Calculated properties

## gas-phase reaction Ti(CF3)(OMe)3 → Ti(OMe)3 + CF3
ωB97M-V//PBE0-D3(BJ) results
Gibbs energy of reaction at 700 K and 1 bar: 113 kJ/mol